First-principles data

Within r²SCAN with HSE06 band edges, interstitial H in Sr4RhTaO8 (Cmmm) (in the growth that favours it most) (remark: further charges may be stable) is found to have a formation energy with Fermi level in mid gap of 1.32 eV.
An O-for-I substitution in Ba₃S₄I₂ (C2/c) (reservoirs: phases into which the host would decompose) was studied in r²SCAN+rVV10 with HSE06 band edges (remark: further charges may be stable), where its formation energy with Fermi level in mid gap equals 2.41 eV.
An As-for-Si substitution in chalcopyrite zinc silicon diphosphide (growth conditions most conducive to defect formation) was studied in r²SCAN with HSE06 band edges, where its formation energy with Fermi level in mid gap equals 1.04 eV.
O vacancy in ZnAl10O16 (R3m) (site 9b at 0.19 0.81 0.02, in the growth that favours it most) was studied in r²SCAN with HSE06 band edges (remark: further charges may be stable), where its formation energy with Fermi level in mid gap equals 2.17 eV.
Within r²SCAN with HSE06 band edges, C on N's site in ScAlN2 (Pmc21) (site 2a at 0 0.18 0.56, in the growth that favours it most) is found to have a formation energy with Fermi level in mid gap of 1.06 eV.
Within r²SCAN with HSE06 band edges, Ag on Zn's site in Ag2ZnSiSe4 (I-4) (in the growth that favours it most) is found to have a formation energy with Fermi level in mid gap of 0.15 eV.
Be vacancy in CuBeGaSe3 (Cm) (in the growth that favours it most) was studied in r²SCAN with HSE06 band edges (remark: further charges may be stable), where its formation energy with Fermi level in mid gap equals -0.39 eV.
Within r²SCAN+rVV10 with HSE06 band edges, a vacancy on the Ge sublattice in Hg₂GeSiAs₄ (I4̄) (growth conditions most conducive to defect formation) is found to have a formation energy with Fermi level in mid gap of 1.19 eV.